DFT results

| Formula | Symmetry | Functional | Remark | Density of states within about 0.4 eV of the Fermi energy [states/eV per atom] |
|---|---|---|---|---|
| rhombohedral Zr6Zn7 | R-3m | BLYP | - | 0.926 |
| orthorhombic In2BiS4 | Imma | HSE | doubtful: the average over energy may be far from the value at the Fermi level itself, and can even change the other way | 0.223 |